DFT results

Experimentally, CuAlS2 (chalcopyrite, I-42d) has a band gap of 3.6 eV. Within PBEsol+SOC, CuAlS2 (space group P63/mmc) is found to have a computed minimum direct energy gap of 1.528 eV.
Within LDA, BiSBr (space group Pnma) (on the lattice of BiSI) is found to have a me* of 0.38 m_0.
Within PBEsol, Ti10Mn8FeNi (space group I4/mmm) is found to have a calculated density of 6.757 g/cc, an average distance from each atom to its closest neighbor of 2.535 Å, a cell parameter a of 4.158 Å, a cell length c of 29.36 Å and an average distance from the Ni site to its 8 nearest neighbors of 2.566 Å.
PtSnSe3 (space group C2/m) (under +1.8% shear between [100] and [010]) was studied in r²SCAN+rVV10, where its me* equals 0.33 m_0.
Within OFR2, SrNiO3 (space group P63mc) is found to have a V/N of 11.8 Å3/atom.
Within PET-OMAD-S (machine-learned potential), A15 V3Co (-1% uniaxial deformation along [001]) is found to have a V/N of 12.0 Å3/atom.
Pt3SSe5 (space group P31m) (+1% uniaxial deformation along [11-20]) was studied in CHGNet 0.3.0+D3(BJ) (machine-learned potential) (remark: doubtful: it relaxed to a cell whose proportions differ from the given one's by over 8%), where its V/N equals 18.9 Å3/atom.
Within MS-PBEl, MnFePtCo (space group Imm2) is found to have a net magnetization of 0.00 μ_B/atom.
Measurements on ZnSiP2 (I-42d) find a density of 3.39 g/cm³ (X-ray). ZnSiP2 (space group Pna21) was studied in HSE06, where its calculated density equals 3.382 g/cc, its average distance from each atom to its closest neighbor equals 2.273 Å, its cell parameter a equals 6.468 Å, its cell parameter along the b axis equals 7.599 Å, its cell length c equals 6.211 Å and its average distance from the P site to its 2 nearest neighbors equals 2.249 Å.
CuGeF6 (space group R-3) (cell parameters taken from CuSiF6) was studied in PBEsol, where its net magnetization equals 0.12 μ_B/atom.
WSSe (space group P3m1) (-0.75% biaxial strain in the (0001) plane) was studied in rev-vdW-DF2, where its ΔE vs. the undeformed cell equals 1.851 meV atom⁻¹ and its half-trace of the in-plane stress tensor (compression negative) equals -1.964 GPa.
MgZnGa (space group I4mm) was studied in LDA (remark: doubtful: it includes the strain energy of another functional's geometry), where its E_f equals -0.02 eV atom⁻¹.
Measurements on unstrained FeWO4 (ferberite, P2/c) find a refractive index of 2.305 (single listed value for biaxial crystal). ferberite (FeWO4) (biaxially strained by +2.25% in the (001) plane, cell otherwise fixed) was studied in r2SCAN, where its spectral reflectance at 589 nm equals 14.74 %, its refractive index at 589 nm equals 2.232, its k (589 nm) equals 0.162, its refractive index at 193 nm equals 1.775 and its k (193 nm) equals 1.130.
Within r2SCAN, KAlSiO4 (space group I-4) ((001) in-plane biaxial strain of -1.5%) is found to have a computed energy gap of 5.41 eV.
Within HSE06, Sc4ZrN5 (space group I4/m) ((100) in-plane biaxial strain of -1%) is found to have a V/N of 11.2 Å3/atom.
Within rVV10, C8H9NSe (space group P-1) (at 1 GPa) is found to have a V/N of 9.6 Å3/atom.
Within vdW-DF2, Mg2GaBiO6 (space group R3) is found to have a computed energy gap of 0.88 eV.
TaWV2Se8 (space group Imm2) (spins ferromagnetic) was studied in rVV10, where its E_f equals -0.61 eV atom⁻¹.
Ti6GeSb (space group Pm-3) was studied in optB88-vdW (remark: doubtful: it includes the strain energy of another functional's geometry), where its E_f equals -0.33 eV atom⁻¹.
Within N12, BaCF (space group C2/m) (remark: without LO-TO splitting) is found to have a maximum zone-center phonon frequency (no LO-TO splitting) of 1930 cm⁻¹.
Cu2In (space group I4/mmm) was studied in PBEsol, where its V/N equals 14.5 Å3/atom.
LaCe2SnO (space group P4/mmm) was studied in PBEsol, where its E_f equals -1.52 eV atom⁻¹.
Within BEEF-vdW, Ir2Co (space group C2/m) is found to have a density of states within about 0.4 eV of the Fermi energy of 1.268 states/eV per atom, a spin polarisation in the vicinity of the Fermi level of -4.49 % and a largest atomic spin magnetic moment of 1.667 Bohr magnetons.
AgBSe2 (space group I-42d) was studied in PET-OMat-S (machine-learned potential) (remark: doubtful: the cell is unstable against strain in DFT), where its C11 equals 109.7 GPa, its C12 equals 62.50 GPa, its C13 equals 59.34 GPa, its C33 equals 78.79 GPa and its C44 equals -183.3 GPa.